Calculated properties

| compound | symmetry | case | theory | remark | result |
|---|---|---|---|---|---|
| bare Ge(100), with buckled dimers (p(2×2)) | - | Ti atom (bonded to 4 Cl, and to Ge of the surface) of intact adsorbed TiCl4, coverage 0.78 per nm² | HSE06 ΔSCF on r2SCAN+rVV10 geometries | not checked against measurements; less sure, as electrons probably drifted into a level that the hole pulls down; less sure for a transition metal in a compound | core-level Ti 2p3/2 binding-energy shift (relative to Ti bonded to 4 Cl in gaseous TiCl4) -4.21 eV |
| Si-Si + Cl complex at a regular bond near the Si4O5N2/Si(001) interface | - | 1.0 angstroms inside the silicon from interface 1 | TASK | one site in one model; shallow levels aren't counted; the passivant doesn't stay bonded at the defect | stable charge with the Fermi level at the VBM of Si 1 e; stable charge with the Fermi level at the CBM of Si -1 e |
| antipolar orthorhombic (Pbca) ZrO2 | - | clamped to the polar phase's (011) plane at +3% biaxial strain, in its own lowest orientation | r2SCAN meta-GGA | not checked against measurements | shortest edge of the pseudocubic cell 5.050 Å; middle edge of the pseudocubic cell 5.127 Å; longest edge of the pseudocubic cell 5.445 Å |
| individual Y atom on the (100) surface of Pd | - | - | transition-state theory on r2SCAN+rVV10 with PBEsol's prefactor | this method missed its lab check on barriers; the slab's magnetism may be an artefact; the prefactor is assumed, and may be tenfold off | rate per path of exchange with a surface atom (25 °C) 0.00075 s⁻¹; rate per path of exchange with a surface atom (100 °C) 0.96 s⁻¹; rate per path of exchange with a surface atom (250 °C) 3400 s⁻¹; rate per path of exchange with a surface atom (400 °C) 310000 s⁻¹ |
| orthorhombic TiSi2 (titanium disilicide) | Fddd | tin atoms randomly occupying silicon lattice sites, 11.9 defects per 100 lattice sites, i.e. 18% of the Si sublattice | GGA-PBEsol | - | density of states at the Fermi level 0.40 states/(eV atom) |
| rhombohedral lanthanum aluminate | - | substitutional carbon impurity at the lanthanum site (C_{La}) | DD-RSH-CAM | a charge may not be stable; this method missed its lab check | lowest stable charge -3 e |
| Ru(0001), with a quarter layer of O in hcp hollows (2×2) | - | C atom (bonded to 3 H and Zn; one of 2 alike) of intact adsorbed ZnMe2, coverage 0.99 per nm² | r2SCAN on r2SCAN+rVV10 geometries | at best metastable, as a reacted form is lower | Bader charge of C (ground state) -0.34 e; Bader charge of C (with the core hole, counting its charge) -1.19 e; adsorbate's gain of Bader electrons with the core hole (which overstates the charge transfer) 0.37; range of the initial-state C 1s shifts over the like atoms (highest less lowest) 0.10 eV |
| WSi2 | I4/mmm | W-Si divacancy | r2SCAN meta-GGA | not checked against measurements; a lower path may exist; uses lower magnetic states in which it wasn't relaxed; an unusually large prefactor, for which the harmonic approximation is untested | Vineyard attempt frequency (along c) 1700 THz |